| crystal | system | theory | distance from the Ca atom to its nearest neighbour, Te (charge -1) [Å] | displacement of the Ca atom from the lattice site (charge -1) [Å] |
|---|---|---|---|---|
| rhombohedral Sb$_{2}$Te$_{3}$ | Ca$_\text{Sb}$ defect | DD-RSH-CAM | 3.14 | 0.07 |